DFT results

| compound | symmetry | system | method | formation energy [eV] |
|---|---|---|---|---|
| orthorhombic Ba2FeS4 | Pnma, orthorhombic | neutral sulfur monovacancy, S-rich | r²SCAN+rVV10 | 0.9 |